Within LDA, triclinic As5P3 (P1, #1) (ordering with P1 symmetry, 42% of pairs unlike) (remark: doubtful: it includes the strain energy of another functional's geometry) is found to have a total energy minus that of the P1 configuration in which 75% of pairs are unlike of -8.531 meV per atom.